Within r²SCAN, an interstitial metal impurity, Y, in hydrogenated amorphous Si with 10 at.% H (charge 0, mean over cells' lowest sites) (remark: not checked against measurements; a learned potential made the glass; charge or spin leaves the guest in some cells; the glass settled further in some cells) is found to have a solution energy referenced to bulk Y of -1.16 eV and a solution energy relative to an isolated Y atom of -5.27 eV.

A Sb interstitial defect in tantalum hemicarbide in #164 was studied in RPBE on r2SCAN geometries (remark: not checked against measurements; it pushes an atom of C off its site), where its solution energy of Sb relative to bulk Sb equals 8.37 eV.

Within PBEsol on r2SCAN geometries, a Ge-for-Ti substitution in pentatitanium trisilicide in #193 (the lowest of the inequivalent sites, rich limits set by the pure elements or spontaneous vacancies, ignoring other compounds) (remark: not checked against measurements) is found to have a defect formation energy of dissolved Ge, Ti-rich chemical potentials, bulk Ge reference of 1.94 eV and a defect formation energy of dissolved Ge, Si-rich chemical potentials, bulk Ge reference of 0.60 eV.

A Sb interstitial defect in zirconium carbide in #225 was studied in PBEsol on r2SCAN geometries (remark: not checked against measurements; it pushes an atom of C off its site), where its solution energy of Sb relative to bulk Sb equals 8.24 eV.

S trapped at a vacancy of Ta in TaSi2 in P6222 (S next to 5 Si and 1 Ta, including the vacancy's formation, S taken from S2 gas, removed Ta referred to the pure element) was studied in r2SCAN+rVV10 on rescaled r2SCAN geometries (remark: not checked against measurements), where its E_sol (no ZPE) equals 4.02 eV and its ZPE-corrected solution energy (ZPE from r2SCAN) equals 4.05 eV.

Within rev-vdW-DF2 on r2SCAN+rVV10 geometries, one triplet O2 molecule in Zr2Al2O7 glass (at one cell's lowest site, centred 2.23 Å from the nearest atom of the undisturbed glass, closest contact O to O 2.29 Å) (remark: not checked against measurements; a learned potential made the glass; bonds of the glass change; the search can miss sites where the gas takes an electron or reacts) is found to have an insertion energy (from the gas phase, negative when bound) of 0.80 eV.

an extra Co atom in amorphous MgAl2O4 (charge 0, mean over cells' lowest sites) was studied in PBEsol on r2SCAN geometries (remark: not checked against measurements; a learned potential made the glass; an electronic state is unsure), where its solution energy referenced to bulk Co equals 3.37 eV and its solution energy relative to an isolated Co atom equals -2.45 eV.

A Fe interstitial defect in ditungsten nitride in #141 was studied in RPBE on r2SCAN geometries (remark: not checked against measurements; the host's order may not be its lowest; a lower, disordered structure isn't counted), where its solution energy of Fe relative to bulk Fe equals 3.82 eV.